Formula	Case	Theory	Result
Si(111), with one H on each top Si atom, then modified (added HF: 5.2 per nm²)	recoil ejection of SiF3 from the surface, kick along the outward normal to the group SiF3 as a whole, which has 1 Si-Si bond to the surface and whose Si lies 1.13 Å below the highest atom, 1.15 nm² cell at 0 K, one trajectory after a recoil of 6.271 eV	r²SCAN molecular dynamics	magnetization integrated over the atomic spheres of the SiF3 at 14.8 fs 0.00 μ_B; magnetization integrated over the atomic spheres of the SiF3 at 28.3 fs 0.00 μ_B; magnetization integrated over the atomic spheres of the SiF3 at 43.3 fs 0.00 μ_B; magnetization integrated over the atomic spheres of the SiF3 at 61.3 fs 0.00 μ_B; magnetization integrated over the atomic spheres of the SiF3 at 82.3 fs 0.00 μ_B; magnetization integrated over the atomic spheres of the SiF3 at 109.3 fs 0.00 μ_B
Si0.5Ge0.5(100)-(2×1), with one H on each dimer atom, then modified (H replaced by F: 4.9 per nm²)	recoil ejection of SiF3 from the surface, kick along the outward normal to the group SiF3 as a whole, which has 1 Si-Ge bond to the surface and whose Si lies 0.89 Å below the highest atom, 1.22 nm² cell at 0 K, one trajectory after a recoil of 4.057 eV	r²SCAN molecular dynamics	magnetization integrated over the atomic spheres of the SiF3 at 17.8 fs 0.00 μ_B; magnetization integrated over the atomic spheres of the SiF3 at 37.3 fs 0.00 μ_B; magnetization integrated over the atomic spheres of the SiF3 at 59.8 fs 0.00 μ_B; magnetization integrated over the atomic spheres of the SiF3 at 91.3 fs 0.30 μ_B; magnetization integrated over the atomic spheres of the SiF3 at 133.3 fs 0.40 μ_B